First-principles data

Mo(CO)₂* fragmentation step giving Mo(CO)* + CO* on an Mo(110) slab
functional: rev-vdW-DF2
remark: this method missed its lab check; an earlier saddle may be higher; the saddle is mainly another motion than the bond's breaking; the top lies below the separated reactants or products
reaction barrier measured from the adsorbed reactant: 0.41 eV

CHCHCHC* fragmentation step giving CHCHC* + CH* on an Ru(101̄1) slab
functional: RPBE//rev-vdW-DF2
reaction barrier measured from the adsorbed reactant: 0.77 eV